Simulation summary

monoclinic barium monoaluminate in C2, monoclinic | HSE06 | calculated E_gap 5.62 eV [expt.: BaAl2O4 (P63): band gap = 5.8 eV (approximate)]
orthorhombic ordered Sc0.25Al0.75N in Amm2, orthorhombic, P = 10 GPa | r2SCAN | min. optical phonon freq. at Γ (imag. as negative) 169.7 cm^-1 | lattice thermal conductivity at 300 K, averaged over x, y and z 94.93 W/(m·K) | mean phonon thermal conductivity κph at 300 K, excluding phonon-isotope scattering 95.02 W/(m·K)
monoclinic ordered Al0.25In0.75P0.25As0.25Sb0.5 in Cm, monoclinic | PBEsol | empirical-model Hv 3.698 GPa | longitudinal wave velocity of the polycrystalline aggregate 4.058 km s⁻¹ | transverse sound velocity vt of the polycrystalline aggregate 2.181 km s⁻¹ | Debye temperature from elastic constants 235.8 K
rhombohedral Ca2Pt3Si in R-3m, rhombohedral | HISS | electronic DOS in a window of about ±0.2 eV centered on the Fermi energy 0.232 states/eV per atom
orthorhombic Mo2PtNi in Pmmm, orthorhombic | PBEsol | polycrystalline Poisson's ratio ν (Hill average) 0.317 | longitudinal wave velocity of the polycrystalline aggregate 5.732 km s⁻¹ | transverse sound velocity vt of the polycrystalline aggregate 2.970 km s⁻¹ | Debye temperature from elastic constants 411.7 K
cubic MgTiIrRh in F-43m, cubic | r2SCAN | V/N 14.5 Å3/atom
trigonal Hf2CN4 in P-3m1, trigonal | PET-MAD-S 1.6 (machine-learned potential) | ΔHf -1.33 eV per atom
triclinic H3S2 in P1, triclinic, P = 1.5 GPa | r²SCAN+D3(BJ) | V/N 13.2 Å3/atom